Relaxed structures from a DFT study of these cases:
- Si on Ga's site with added H near the interface of Al2O3 on GaN(0001)
- Si on Ga's site near the interface of Al2O3 on GaN(0001)

They can include metastable forms and reference structures, such as a clean host or a free molecule. Learned potentials proposed many of the starting structures, and made any amorphous part.

A periodic cell (Al52Ga74H5N75O79Si, charge +2), relaxed in r2SCAN:
286
Lattice="11.4785 0 0 -0.4415 11.47 0 -0.3313 -0.3754 23.6772" pbc="T T T"
N 7.856 5.494 0.043
N 0.793 10.083 0.049
N 8.735 2.456 0.117
N 2.523 4.002 0.064
N 10.949 4.781 0.128
N 6.536 0.166 0.233
N 0.332 1.682 0.196
N 4.747 6.26 0.181
N 6.958 8.55 0.155
N 3.899 9.358 0.194
N 1.679 7.056 0.259
N 10.04 7.829 0.305
N 9.153 10.89 0.294
Ga 5.158 1.479 0.662
Ga 2.156 2.194 0.687
Ga 7.348 3.735 0.673
Ga 4.308 4.459 0.743
Ga 2.543 10.623 0.743
Ga 10.47 3.004 0.767
Ga 1.223 5.233 0.793
Ga 9.57 5.997 0.802
Ga 6.554 6.746 0.774
Ga 3.477 7.566 0.819
Ga 0.339 8.351 0.836
Ga 5.665 9.823 0.822
Ga 10.965 11.332 0.8
Ga 8.294 0.73 0.85
Ga 8.678 9.083 0.884
N 5.187 1.432 2.661
N 2.112 2.194 2.668
N 10.5 2.964 2.724
N 7.395 3.72 2.679
N 4.307 4.478 2.714
N 1.227 5.249 2.743
N 6.532 6.777 2.739
N 2.542 10.612 2.719
N 8.285 0.684 2.782
N 9.611 6.003 2.758
N 3.438 7.55 2.761
N 0.354 8.319 2.782
N 8.721 9.081 2.812
N 5.651 9.844 2.765
N 10.954 11.364 2.752
Ga 3.435 0.932 3.324
Ga 0.355 1.695 3.341
Ga 5.641 3.204 3.324
Ga 4.766 6.258 3.349
Ga 6.505 0.175 3.36
Ga 8.725 2.476 3.364
Ga 2.55 3.965 3.35
Ga 10.941 4.739 3.38
Ga 7.84 5.486 3.358
Ga 1.677 7.025 3.379
Ga 10.052 7.789 3.375
Ga 6.956 8.555 3.401
Ga 3.876 9.342 3.358
Ga 0.797 10.102 3.393
Ga 9.171 10.873 3.384
N 6.518 0.162 5.319
N 3.431 0.926 5.297
N 0.35 1.686 5.312
N 8.741 2.452 5.331
N 5.648 3.206 5.295
N 2.544 3.962 5.321
N 10.943 4.733 5.346
N 7.852 5.497 5.321
N 4.764 6.269 5.314
N 1.672 7.014 5.342
N 10.059 7.784 5.341
N 3.88 9.33 5.323
N 9.176 10.859 5.346
N 6.974 8.566 5.355
N 0.788 10.09 5.371
Ga 11.37 -0.08 5.934
Ga 5.194 1.433 5.939
Ga 7.408 3.719 5.949
Ga 4.321 4.478 5.916
Ga 6.534 6.773 5.947
Ga 3.442 7.54 5.938
Ga 0.343 8.276 5.927
Ga 2.58 10.618 5.919
Ga 8.283 0.666 5.952
Ga 2.108 2.183 5.961
Ga 10.505 2.948 5.969
Ga 1.227 5.23 5.976
Ga 9.609 6.001 5.963
Ga 8.748 9.068 5.968
Ga 5.649 9.85 5.952
N -0.09 -0.104 7.937
N 8.296 0.642 7.915
N 5.179 1.423 7.895
N 2.1 2.167 7.935
N 10.521 2.925 7.942
N 7.421 3.717 7.91
N 4.32 4.483 7.868
N 9.617 6.005 7.933
N 6.546 6.788 7.902
N 3.43 7.543 7.902
N 0.357 8.282 7.934
N 8.783 9.058 7.939
N 5.647 9.853 7.91
N 2.564 10.604 7.915
N 1.219 5.231 7.965
Ga 0.795 10.078 8.258
Ga 8.738 2.425 8.539
Ga 5.641 3.207 8.498
Ga 2.583 3.947 8.527
Ga 4.777 6.266 8.484
Ga 1.69 7.017 8.54
Ga 6.989 8.583 8.517
Ga 3.891 9.321 8.526
Ga 6.515 0.178 8.551
Ga 3.435 0.915 8.577
Ga 0.353 1.659 8.618
Ga 10.903 4.717 8.574
Ga 7.846 5.504 8.56
Ga 10.079 7.762 8.579
Ga 9.179 10.852 8.569
N 5.631 3.219 10.43
N 4.77 6.292 10.413
N 6.486 0.221 10.504
N 3.39 0.857 10.535
N 8.74 2.415 10.481
N 2.608 3.929 10.493
N 7.828 5.519 10.533
N 7.035 8.627 10.457
N 3.885 9.325 10.464
N 9.213 10.846 10.518
N 0.346 1.582 10.622
N 10.872 4.698 10.558
N 1.623 7.019 10.558
N 10.224 7.721 10.58
Ga 7.394 3.69 11.045
Ga 1.221 5.136 10.993
N 0.797 9.742 11.032
Ga 4.383 4.522 11.07
Ga 6.509 6.841 11.091
Ga 3.493 7.559 11.088
Ga 8.81 9.075 11.112
Ga 5.67 9.891 11.073
Ga 8.261 0.648 11.19
Ga 5.146 1.49 11.175
Ga 2.132 2.159 11.198
Ga 10.464 2.891 11.154
Si 0.353 8.021 11.249
Ga 2.645 10.553 11.244
Ga 11.306 -0.159 11.346
Ga 9.544 5.964 11.307
H 0.716 9.916 12.066
H 8.347 0.548 12.72
O 1.136 4.933 12.821
O 6.582 7.396 12.844
O 4.749 1.924 12.945
O 7.313 3.33 12.86
O 4.797 4.769 12.905
O 3.882 7.513 12.881
O 0.331 7.687 12.884
O 9.096 8.961 12.937
O 5.306 10.023 12.87
O 1.834 2.357 13.021
O 10.399 2.969 13.088
O 9.062 6.149 13.142
O 2.542 10.799 13.109
O -0.292 10.756 13.155
Al 5.606 3.291 13.749
Al 8.135 7.673 13.694
Al 0.536 3.509 13.779
Al 5.29 8.418 13.82
Al 8.716 2.914 13.907
Al 4.068 6.066 13.898
Al 0.891 6.308 13.885
Al 4.152 10.943 13.976
Al 10.449 9.295 14.206
Al 1.14 11.115 14.394
Al 2.89 2.349 14.479
O 2.459 6.178 14.719
O 8.653 1.345 14.766
O -0.244 5.272 14.838
Al 9.385 5.761 14.936
O 6.957 8.653 14.852
O 5.549 0.518 15.026
O 4.136 3.565 14.981
O 4.279 9.461 14.986
O 5.078 6.875 15.064
O 9.657 7.688 15.088
O 3.079 0.685 15.193
O 6.677 3.003 15.214
O 8.978 4.058 15.167
O 0.638 9.508 15.177
O 0.44 0.727 15.295
O 1.405 3.092 15.307
O 9.378 10.321 15.272
Al 10.146 0.57 15.436
Al 7.032 1.21 15.622
O 7.549 5.996 15.634
Al 7.9 9.681 15.979
Al 6.489 7.341 16.137
Al 7.454 4.27 16.268
Al 4.519 0.868 16.53
Al 2.493 6.548 16.454
O 7.218 11.133 16.6
Al 0.661 2.056 16.671
Al 4.318 3.971 16.715
Al -0.084 5.21 16.655
Al 4.103 9.213 16.682
O 10.327 1.634 16.817
O 0.766 6.747 16.776
O 2.657 8.251 16.796
O 9.766 5.871 16.93
Al 0.929 8.879 16.855
Al 9.569 7.642 17.064
O 7.93 8.295 17.087
O 6.151 1.503 17.23
O 3.791 2.377 17.276
O 5.902 4.557 17.337
O 3.182 5.225 17.377
O 5.335 8.08 17.358
O 10.704 8.94 17.426
O 0.193 3.706 17.493
O 4.008 10.793 17.487
O 8.492 3.883 17.755
Al 7.106 0.403 18.12
O 1.517 1.432 18.148
Al 9.471 2.49 18.058
O 1.512 9.804 18.426
Al 9.047 5.392 18.711
O 8.479 1.202 18.776
Al 3.288 2.323 18.981
O 9.658 7.216 18.992
Al 5.064 7.692 19.073
Al 10.284 9.374 19.108
Al 1.549 -0.04 19.168
Al 5.878 4.647 19.181
O 5.906 10.813 19.29
O -0.628 11.078 19.282
Al 0.325 3.514 19.367
O 2.158 3.695 19.392
O 10.695 4.987 19.432
Al 2.911 5.347 19.382
O 4.63 6.019 19.39
O 1.634 6.654 19.418
O 3.732 8.824 19.425
O 8.686 10.151 19.371
Al 4.098 10.658 19.397
O 10.549 2.259 19.462
O 3.387 0.592 19.596
Al 1.922 8.457 19.645
Al 9.872 0.546 19.694
O 4.818 3.266 19.656
O 7.516 5.216 19.704
Al -0.231 6.688 19.836
O 6.493 8.11 19.942
Al 7.121 9.699 19.881
O 0.081 8.516 20.076
O 1.576 -0.301 21.125
O 6.73 2.081 21.341
O 0.523 3.641 21.3
O 3.029 5.17 21.306
O 3.967 10.617 21.339
O 9.338 0.651 21.422
O 3.4 2.286 21.539
Al 5.238 2.938 21.543
O 5.79 4.774 21.534
O 2.022 8.632 21.469
O 8.951 3.863 21.58
Al 7.588 5.135 21.65
O 10.765 6.324 21.566
O 7.245 9.764 21.649
Al 3.149 0.455 21.676
O 8.012 6.923 21.731
O 4.823 7.641 21.743
Al 2.229 3.653 21.839
O 10.025 9.27 21.762
Al 0.468 9.588 21.777
Al 8.339 2.141 21.909
Al 10.596 4.52 21.924
Al 6.624 8.074 21.892
Al 4.47 5.898 21.999
Al 3.648 8.994 22.014
Al 8.767 10.49 22.149
Al 9.615 7.534 22.156
H 6.245 -0.241 22.889
H -0.027 1.283 22.852
H 1.347 6.711 22.916
N 5.257 2.86 23.648
N 3.086 0.507 23.652

A periodic cell (Al52Ga74H5N75O79Si, charge +2), relaxed in r2SCAN:
286
Lattice="11.4785 0 0 -0.4415 11.47 0 -0.3313 -0.3754 23.6772" pbc="T T T"
N 7.856 5.497 0.043
N 0.792 10.084 0.044
N 8.737 2.457 0.108
N 2.523 4.012 0.073
N 10.948 4.788 0.131
N 6.536 0.174 0.225
N 0.333 1.688 0.188
N 4.742 6.266 0.166
N 6.96 8.554 0.153
N 3.898 9.364 0.192
N 1.678 7.065 0.266
N 10.041 7.833 0.312
N 9.151 10.888 0.295
Ga 5.158 1.486 0.662
Ga 2.156 2.2 0.686
Ga 7.352 3.737 0.667
Ga 4.31 4.468 0.741
Ga 2.542 10.631 0.737
Ga 8.295 0.736 0.843
Ga 10.471 3.007 0.76
Ga 1.221 5.243 0.795
Ga 9.569 6.002 0.803
Ga 6.55 6.75 0.763
Ga 3.479 7.573 0.816
Ga 0.338 8.359 0.84
Ga 5.667 9.832 0.814
Ga 10.965 11.339 0.791
Ga 8.677 9.085 0.888
N 5.188 1.447 2.658
N 2.113 2.208 2.663
N 10.502 2.975 2.716
N 7.397 3.731 2.673
N 4.31 4.492 2.708
N 1.23 5.267 2.749
N 6.53 6.79 2.728
N 2.541 10.628 2.713
N 10.957 11.38 2.744
N 8.287 0.699 2.774
N 9.611 6.018 2.763
N 3.439 7.564 2.763
N 0.355 8.334 2.794
N 8.723 9.093 2.819
N 5.651 9.861 2.755
Ga 3.436 0.95 3.325
Ga 0.358 1.71 3.343
Ga 5.643 3.219 3.322
Ga 2.556 3.976 3.345
Ga 7.835 5.498 3.349
Ga 4.769 6.269 3.345
Ga 6.508 0.192 3.355
Ga 8.727 2.49 3.36
Ga 10.942 4.747 3.371
Ga 1.682 7.04 3.379
Ga 10.05 7.802 3.375
Ga 6.949 8.57 3.391
Ga 3.877 9.364 3.352
Ga 0.8 10.126 3.386
Ga 9.176 10.894 3.379
N 6.522 0.188 5.311
N 3.429 0.95 5.291
N 0.356 1.707 5.309
N 8.746 2.477 5.324
N 5.647 3.231 5.29
N 2.55 3.985 5.311
N 10.947 4.748 5.332
N 7.85 5.519 5.307
N 4.769 6.288 5.307
N 6.966 8.588 5.34
N 3.878 9.363 5.311
N 9.184 10.891 5.333
N 1.673 7.044 5.375
N 10.065 7.809 5.373
N 0.79 10.114 5.375
Ga 8.288 0.693 5.949
Ga 5.194 1.457 5.936
Ga 7.408 3.739 5.942
Ga 4.321 4.501 5.922
Ga 9.608 5.998 5.946
Ga 6.539 6.796 5.943
Ga 3.469 7.576 5.924
Ga 0.351 8.325 5.859
Ga 8.729 9.114 5.945
Ga 5.645 9.879 5.946
Ga 2.579 10.648 5.941
Ga 11.376 -0.054 5.959
Ga 2.112 2.209 5.968
Ga 10.51 2.965 5.973
Ga 1.226 5.233 5.963
N -0.087 -0.057 7.916
N 8.303 0.675 7.906
N 5.189 1.459 7.887
N 2.105 2.209 7.939
N 10.525 2.965 7.942
N 7.42 3.742 7.897
N 4.315 4.519 7.875
N 1.222 5.234 7.938
N 9.609 5.995 7.904
N 6.562 6.819 7.895
N 3.471 7.585 7.879
N 8.753 9.115 7.9
N 5.642 9.889 7.899
N 2.577 10.655 7.892
N 0.364 8.315 8.325
Ga 6.523 0.212 8.545
Ga 8.741 2.457 8.535
Ga 5.644 3.239 8.497
Ga 4.801 6.296 8.489
Ga 1.786 6.963 8.477
Ga 9.95 7.761 8.495
Ga 6.972 8.626 8.515
Ga 3.886 9.378 8.53
Ga 0.834 10.23 8.506
Ga 3.447 0.96 8.578
Ga 0.354 1.697 8.631
Ga 2.582 3.976 8.566
Ga 10.918 4.746 8.597
Ga 7.84 5.515 8.562
Ga 9.196 10.897 8.571
Si 0.37 8.296 10.28
N 5.638 3.264 10.421
N 4.777 6.343 10.415
N 7.038 8.672 10.45
N 6.502 0.254 10.49
N 3.389 0.931 10.533
N 8.746 2.458 10.47
N 2.582 4.032 10.536
N 7.849 5.558 10.526
N 1.638 7.112 10.528
N 10.19 7.784 10.5
N 3.869 9.393 10.468
N 0.805 9.973 10.501
N 9.244 10.888 10.516
N 0.36 1.617 10.626
N 10.897 4.75 10.573
Ga 10.477 2.913 11.145
Ga 7.401 3.728 11.055
Ga 4.389 4.565 11.069
Ga 1.206 5.27 11.113
Ga 6.528 6.881 11.082
Ga 3.498 7.623 11.091
Ga 8.819 9.128 11.109
Ga 5.664 9.934 11.065
Ga 8.289 0.679 11.173
Ga 5.16 1.522 11.158
Ga 2.126 2.236 11.216
Ga 2.558 10.615 11.207
Ga 9.58 6.017 11.303
Ga -0.504 11.256 11.317
H 8.343 0.582 12.703
O 6.62 7.417 12.836
O 4.805 1.895 12.929
O 7.308 3.337 12.863
O 4.836 4.763 12.897
O 1.075 5.079 12.93
O 3.905 7.528 12.877
O 9.155 8.943 12.919
O 5.347 10.019 12.874
O 1.817 2.459 13.05
O 10.365 2.962 13.063
O 9.054 6.142 13.128
O -0.208 10.694 13.09
O 2.549 10.818 13.079
H 1.22 8.364 13.518
O 0.404 7.84 13.578
Al 5.601 3.27 13.745
Al 8.177 7.692 13.685
Al 0.458 3.572 13.798
Al 5.328 8.417 13.819
Al 8.704 2.875 13.882
Al 4.138 6.071 13.88
Al 4.166 10.916 13.93
Al 10.571 9.252 14.136
Al 0.885 6.245 14.313
Al 1.136 11.231 14.321
Al 2.814 2.44 14.546
O 8.621 1.31 14.748
O -0.399 5.038 14.805
O 2.614 6.097 14.756
Al 9.303 5.696 14.918
O 6.994 8.656 14.855
O 5.508 0.472 15.032
O 4.129 3.575 14.988
O 5.148 6.895 15.036
O 4.243 9.431 14.965
O 0.371 0.856 15.14
O 9.621 7.607 15.103
O 3.012 0.769 15.197
O 6.621 2.96 15.234
O 8.899 3.992 15.181
O 9.451 10.264 15.249
O 0.74 9.755 15.281
Al 10.118 0.537 15.388
O 1.351 3.175 15.373
Al 6.999 1.172 15.611
O 7.544 5.946 15.701
Al 7.958 9.666 15.971
Al 6.526 7.342 16.14
Al 7.426 4.207 16.303
O 0.789 6.466 16.373
Al 4.475 0.849 16.513
Al 2.527 6.495 16.473
Al -0.154 5.008 16.597
O 7.242 11.111 16.58
Al 0.614 1.994 16.654
Al 4.33 3.948 16.724
Al 4.073 9.172 16.662
O 2.582 8.217 16.849
O 10.303 1.485 16.851
Al 1.007 9.17 16.903
O 9.792 5.823 16.983
Al 9.615 7.6 17.015
O 7.977 8.288 17.094
O 6.122 1.447 17.227
O 3.782 2.367 17.288
O 5.323 8.057 17.346
O 5.899 4.519 17.37
O 3.208 5.198 17.43
O 10.817 8.839 17.437
O 0.042 3.574 17.546
O 3.953 10.758 17.461
O 8.496 3.831 17.777
Al 7.114 0.374 18.104
O 1.489 1.374 18.109
Al 9.511 2.449 18.065
O 1.563 9.868 18.494
Al 9.052 5.36 18.711
O 8.467 1.179 18.788
Al 3.308 2.327 18.994
O 9.679 7.228 19.012
Al 5.064 7.678 19.069
Al 10.26 9.287 19.112
Al 1.517 -0.014 19.22
Al 5.876 4.643 19.204
O 1.612 6.639 19.342
O 8.671 10.112 19.346
O 5.883 10.781 19.258
O -0.642 11.007 19.295
Al 0.296 3.466 19.412
O 2.128 3.668 19.382
Al 2.904 5.322 19.369
O 4.627 6.014 19.418
O 3.73 8.801 19.421
Al 4.067 10.646 19.37
O 10.547 2.192 19.511
O 10.686 4.96 19.481
O 3.381 0.609 19.611
Al 1.925 8.44 19.646
Al 9.852 0.485 19.688
O 4.805 3.27 19.674
O 7.52 5.211 19.708
Al -0.232 6.671 19.848
O 6.494 8.088 19.938
Al 7.103 9.683 19.869
O 0.102 8.502 20.09
O 1.565 -0.286 21.144
O 6.725 2.079 21.344
O 0.519 3.618 21.325
O 3.008 5.172 21.294
O 3.956 10.613 21.326
O 9.319 0.621 21.42
O 5.788 4.773 21.532
O 2.028 8.621 21.469
O 3.399 2.293 21.555
Al 5.236 2.936 21.559
O 8.949 3.857 21.585
O 10.779 6.324 21.583
O 7.234 9.756 21.639
Al 3.154 0.46 21.676
Al 7.589 5.13 21.651
O 8.016 6.918 21.735
O 4.824 7.644 21.745
O 10.018 9.259 21.755
Al 0.465 9.582 21.767
Al 8.341 2.128 21.895
Al 2.225 3.652 21.854
Al 10.592 4.519 21.923
Al 6.625 8.067 21.888
Al 4.461 5.901 21.978
Al 3.651 8.996 22.011
Al 9.617 7.528 22.162
Al 8.755 10.473 22.152
H -0.022 1.289 22.843
H 6.243 -0.229 22.88
H 1.341 6.722 22.923
N 5.258 2.866 23.649
N 3.089 0.513 23.651

A periodic cell (Al52Ga74H5N75O79Si, charge +2), relaxed in r2SCAN:
286
Lattice="11.4785 0 0 -0.4415 11.47 0 -0.3313 -0.3754 23.6772" pbc="T T T"
N 7.842 5.493 0.037
N 0.781 10.085 0.043
N 8.721 2.456 0.118
N 2.511 4.003 0.073
N 10.936 4.781 0.13
N 6.523 0.165 0.235
N 0.32 1.684 0.196
N 4.732 6.259 0.187
N 6.944 8.549 0.156
N 3.885 9.356 0.193
N 1.666 7.055 0.257
N 10.025 7.83 0.302
N 9.14 10.888 0.295
Ga 5.144 1.478 0.668
Ga 2.141 2.192 0.699
Ga 7.334 3.735 0.675
Ga 2.53 10.623 0.745
Ga 10.457 3.002 0.774
Ga 4.296 4.458 0.753
Ga 1.209 5.235 0.802
Ga 9.555 5.998 0.805
Ga 6.542 6.744 0.779
Ga 3.462 7.567 0.826
Ga 0.326 8.351 0.835
Ga 5.65 9.821 0.829
Ga 10.952 11.333 0.803
Ga 8.281 0.728 0.855
Ga 8.664 9.083 0.89
N 5.169 1.43 2.663
N 2.097 2.189 2.674
N 10.486 2.959 2.726
N 7.378 3.717 2.677
N 4.292 4.474 2.717
N 1.212 5.247 2.746
N 6.517 6.773 2.738
N 2.527 10.61 2.711
N 10.939 11.362 2.745
N 8.272 0.681 2.783
N 9.594 6 2.756
N 3.422 7.549 2.763
N 0.338 8.316 2.772
N 8.706 9.079 2.812
N 5.633 9.841 2.768
Ga 3.418 0.923 3.337
Ga 5.625 3.2 3.33
Ga 6.491 0.173 3.362
Ga 0.338 1.685 3.354
Ga 8.709 2.474 3.367
Ga 2.534 3.961 3.356
Ga 10.925 4.735 3.383
Ga 7.824 5.482 3.362
Ga 4.75 6.256 3.352
Ga 1.658 7.026 3.384
Ga 10.039 7.788 3.38
Ga 6.942 8.553 3.402
Ga 3.854 9.344 3.369
Ga 0.782 10.1 3.392
Ga 9.164 10.871 3.394
N 6.504 0.161 5.317
N 3.409 0.909 5.308
N 0.332 1.669 5.321
N 8.723 2.45 5.329
N 5.63 3.198 5.298
N 2.527 3.958 5.324
N 10.924 4.725 5.345
N 7.832 5.49 5.322
N 4.748 6.263 5.313
N 1.651 7.013 5.338
N 10.043 7.78 5.337
N 3.852 9.332 5.33
N 0.77 10.083 5.343
N 9.171 10.856 5.349
N 6.956 8.56 5.351
Ga 8.277 0.66 5.948
Ga 5.172 1.423 5.94
Ga 4.304 4.473 5.918
Ga 6.516 6.769 5.947
Ga 3.421 7.536 5.931
Ga 0.328 8.293 5.945
Ga 5.628 9.845 5.938
Ga 2.089 2.174 5.962
Ga 10.491 2.937 5.968
Ga 7.389 3.712 5.954
Ga 1.208 5.231 5.969
Ga 9.592 5.999 5.959
Ga 8.733 9.066 5.965
Ga 2.528 10.602 5.963
Ga 10.935 11.36 5.977
N 8.288 0.641 7.906
N 5.157 1.415 7.9
N 2.081 2.165 7.937
N 10.502 2.916 7.939
N 7.395 3.709 7.919
N 4.305 4.477 7.873
N 9.589 5.995 7.928
N 6.526 6.783 7.904
N 3.414 7.531 7.895
N 0.33 8.272 7.905
N 8.761 9.056 7.934
N 5.635 9.848 7.889
N 2.509 10.584 7.94
N 1.198 5.227 7.957
N -0.525 11.333 7.951
Ga 6.51 0.169 8.524
Ga 8.721 2.42 8.538
Ga 5.616 3.196 8.508
Ga 2.56 3.948 8.513
Ga 4.758 6.261 8.48
Ga 1.658 7.025 8.51
Ga 6.971 8.584 8.506
Ga 3.876 9.322 8.486
Ga 3.406 0.897 8.559
Ga 0.33 1.633 8.607
Ga 10.882 4.71 8.558
Ga 7.824 5.498 8.559
Ga 10.065 7.758 8.554
Ga 0.755 10.023 8.567
Ga 9.179 10.854 8.565
N 4.753 6.287 10.424
N 7.007 8.635 10.449
N 3.879 9.331 10.427
N 6.499 0.215 10.465
N 8.722 2.422 10.484
N 5.597 3.203 10.457
N 2.579 3.958 10.479
N 10.851 4.704 10.54
N 7.804 5.52 10.538
N 1.599 7.067 10.542
N 9.218 10.857 10.518
N 3.361 0.86 10.552
N 0.329 1.572 10.613
N 10.204 7.744 10.565
N 0.739 9.811 10.618
Ga 1.191 5.183 10.956
Ga 3.474 7.57 11.038
Ga 5.154 1.438 11.136
Ga 10.458 2.884 11.134
Ga 7.372 3.687 11.053
Ga 4.351 4.521 11.069
Ga 6.495 6.855 11.082
Ga 8.788 9.091 11.079
Ga 5.647 9.912 11.062
Ga 2.523 10.516 11.05
Ga 8.272 0.64 11.182
Ga 2.089 2.19 11.157
Si 0.341 8.146 11.18
Ga 9.536 5.983 11.281
Ga -0.532 11.225 11.307
H 8.308 0.562 12.716
O 1.084 5.015 12.786
O 6.535 7.427 12.842
O 0.339 7.828 12.845
O 7.273 3.314 12.873
O 4.733 4.725 12.934
O 3.841 7.612 12.859
O 9.064 8.974 12.91
O 5.315 10.13 12.867
O 4.874 1.652 12.982
O 1.825 2.457 12.983
O 2.554 10.415 13.01
O 10.385 3.008 13.074
O 9.039 6.171 13.125
O -0.269 10.75 13.128
H 2.681 9.467 13.217
Al 8.105 7.693 13.666
Al 5.576 3.196 13.759
Al 0.505 3.592 13.755
Al 4.067 6.137 13.845
Al 0.866 6.395 13.838
Al 5.28 8.53 13.809
Al 8.714 2.932 13.885
Al 4.181 11.19 13.955
Al 10.447 9.284 14.128
Al 1.032 11.083 14.407
Al 2.777 2.327 14.484
O 2.446 6.222 14.664
O 3.018 0.584 14.838
O 8.659 1.375 14.772
O -0.244 5.315 14.817
O 6.938 8.7 14.839
Al 9.369 5.789 14.914
O 4.25 9.588 14.943
O 4.107 3.43 14.969
O 5.038 6.947 15.046
O 8.955 4.088 15.144
O 9.639 7.701 15.064
O 5.555 0.574 15.192
O 6.656 3.01 15.244
O 0.629 9.472 15.162
O 9.382 10.324 15.228
O 1.335 3.082 15.299
O 0.419 0.705 15.357
Al 10.124 0.57 15.458
O 7.52 6.023 15.63
Al 7.088 1.259 15.686
Al 7.913 9.703 15.959
Al 6.469 7.38 16.115
Al 7.444 4.297 16.261
Al 2.511 6.565 16.406
Al -0.087 5.239 16.639
Al 4.097 9.26 16.635
O 7.288 11.17 16.626
Al 4.703 0.908 16.725
Al 0.614 2.067 16.695
Al 4.306 3.952 16.681
O 10.291 1.645 16.838
O 0.78 6.773 16.759
O 2.67 8.271 16.753
Al 0.922 8.852 16.846
O 9.761 5.896 16.911
Al 9.555 7.662 17.044
O 7.92 8.32 17.067
O 3.809 2.346 17.287
O 5.881 4.551 17.32
O 3.173 5.215 17.308
O 5.325 8.128 17.337
O 6.27 1.549 17.353
O 10.695 8.95 17.413
O 0.168 3.729 17.486
O 4.029 10.805 17.521
O 8.492 3.906 17.745
O 1.523 1.435 18.135
Al 9.483 2.53 18.091
Al 7.207 0.384 18.187
O 1.511 9.796 18.408
Al 9.032 5.42 18.703
O 8.52 1.244 18.85
Al 3.277 2.331 19.007
O 9.639 7.236 18.981
Al 5.052 7.704 19.046
Al 10.277 9.385 19.095
Al 1.559 -0.044 19.153
Al 5.863 4.653 19.165
O 4.613 6.027 19.345
O 8.68 10.164 19.348
O 5.927 10.802 19.306
O -0.621 11.083 19.273
Al 0.329 3.562 19.371
O 2.153 3.719 19.352
O 10.681 5.013 19.416
Al 2.904 5.362 19.38
O 1.625 6.661 19.406
O 3.727 8.829 19.434
Al 4.116 10.653 19.433
O 10.592 2.282 19.473
O 3.393 0.588 19.59
Al 1.916 8.464 19.643
Al 9.918 0.578 19.727
O 4.807 3.273 19.652
O 7.5 5.222 19.693
Al -0.247 6.706 19.834
O 6.481 8.093 19.932
Al 7.135 9.668 19.88
O 0.073 8.525 20.064
O 1.575 -0.302 21.114
O 6.723 2.087 21.336
O 0.528 3.688 21.292
O 3.028 5.173 21.297
O 3.962 10.62 21.349
O 9.353 0.656 21.44
O 3.375 2.293 21.516
Al 5.231 2.945 21.547
O 5.777 4.782 21.525
O 2.011 8.633 21.465
O 8.946 3.866 21.572
Al 7.576 5.136 21.648
O 10.751 6.334 21.56
O 7.252 9.748 21.644
Al 3.136 0.458 21.686
O 8.001 6.922 21.725
O 4.812 7.638 21.742
O 10.018 9.274 21.753
Al 0.459 9.592 21.778
Al 8.331 2.144 21.913
Al 2.222 3.668 21.861
Al 10.586 4.532 21.934
Al 6.612 8.067 21.899
Al 4.46 5.9 22.013
Al 3.637 8.99 22.018
Al 9.6 7.539 22.158
Al 8.762 10.491 22.156
H 6.229 -0.241 22.891
H -0.039 1.285 22.852
H 1.336 6.708 22.913
N 3.073 0.51 23.649
N 5.241 2.86 23.641
